First-principles data

## gaseous YCl3(SMe2), name: trichloro(dimethyl sulfide)yttrium
ωB97X-D3(BJ) results
shortest Y-Cl distance (center to ligand): 2.456 Å
longest Y-Cl distance (center to ligand): 2.466 Å
Y-S distance: 2.736 Å
smallest Cl-Y-Cl angle: 117 degrees
largest Cl-Y-Cl angle: 123 degrees
smallest Cl-Y-S angle: 94 degrees